crystal; system; theory; remark; M_tot (q = -3) [μ_B]
monoclinic hafnium oxide; pair made of a lithium interstitial and a hafnium monovacancy (Li_i–V_Hf); hybrid DFT (HSE06); the atom fills the vacancy; 0